Calculations on an In atom (with a share of the trapped electrons; neighbours O at 2.16, 2.21, 2.32 and 2.33 Å; nearest metal Zn at 2.73 Å; 1.9 Å from the defect) at an O vacancy (charge 0; the missing O was bonded to 2 In, 1 Ga and 1 Zn; nearest metals In at 1.9 Å, Zn at 2.0 Å, Ga at 2.0 Å, In at 2.1 Å and Zn at 3.3 Å) in non-crystalline InGaZnO4 with LAK on r2SCAN geometries (remark: such values missed their lab check, which had only other elements; a learned potential made the glass; the sign means little, as η is near 1) yield a quadrupole coupling C_Q of ¹¹⁵In of 213 MHz and a field-gradient asymmetry η of 0.84.